First-principles data

Calculations on Dy3Co2Ge3 (Cmcm, no. 63) with DFT (PBE) yield a lattice constant a of 4.169 Å, a lattice constant b of 10.45 Å and a lattice constant c of 14.01 Å.

Calculations on MgZn2O3 (P63mc) with PET-OMAD-S (machine-learned potential) yield a volume of 11.8 Å³ per atom.

With DFT (PBEsol), we obtain for RuFeS4 (P2/m, no. 10) (+1% biaxial strain parallel to (010)) a lowest optical phonon at the zone centre (negative if imaginary) of 179.9 cm⁻¹.

With DFT (PBE), we obtain for ordered Hf0.5Ti0.5VO4 (Cmm2, no. 35) (under uniaxial strain of +2.4% in the [100] direction) a magnetic moment of 0.17 μB per atom.

With LDA+U, we obtain for WVO4 (Cmmm, no. 65) (ferromagnetic) a volume of 10.5 Å³ per atom.

Calculations on manganese monosulfide (R-3m, no. 166) (-2.4% biaxial strain parallel to (0001)) with SevenNet-0 (machine-learned potential) yield an energy relative to the unstrained cell of 6.963 meV/atom and a mean in-plane stress, positive in tension of -2.863 GPa.

With r2SCAN+D3(BJ), we obtain for KScZr2O6 (Amm2, no. 38) (remark: doubtful: it includes the strain energy of another functional's geometry) a formation energy of -3.34 eV per atom.

Calculations on Li2NbBiO6 (R-3, no. 148) with GLLB-SC yield a calculated smallest direct gap of 3.328 eV.

With DFT (PBE), we obtain for Ga3Al3P5Sb (P3m1, no. 156) a density of 3.526 g/cm³, a mean distance to the nearest neighbour of 2.409 Å, a lattice constant a of 3.961 Å, a lattice constant c of 19.64 Å and a mean distance from the P site to its 4 nearest neighbours of 2.408 Å.

With DFT (PBE), we obtain for MnNiAs2 (P-3m1, no. 164) (remark: not the ground state) a calculated band gap of 0.00 eV.

Calculations on ordered Hg0.5Zn0.5S (P3m1, no. 156) (+1% biaxial strain parallel to (11-20)) with Stillinger-Weber (force field) yield an energy relative to the unstrained cell of 1.711 meV/atom and a mean in-plane stress, positive in tension of 1.209 GPa.

With revPBE, we obtain for Li4AsH (I41/a, no. 88) (under uniaxial strain of -2.25% in the [001] direction) a volume of 15.6 Å³ per atom.